{"formula": "bronze-phase titanium dioxide", "case": "+0.5% uniaxial deformation along [100]", "experimental value": "TiO2 (TiO2 (B), C2/m): band gap = 3.0 eV (n-type)", "xc": "GFN1-xTB (tight binding)", "calculated band gap [eV]": 2.08}